At the r2SCAN+rVV10 level, the reaction Ge-O + CH3OH → Ge-OCH3 + H-O of one molecule with one Ge-O bond in GeO2 (amorphous) (one bond selected for low ETS, r = 1.77 Å, CN(attacked Ge) = 4 O, CN(leaving O) = 2 Ge, θ(Ge–O–Ge) = 124°) (remark: this method missed its lab check on reaction energies; a learned potential made the glass) shows a free energy change of the reaction at 25 °C with every gaseous species at 1 bar of -0.10 eV, a free energy change of the reaction at 400 °C with every gaseous species at 1 bar of 0.53 eV and a free energy change of the reaction at 900 °C with every gaseous species at 1 bar of 1.32 eV.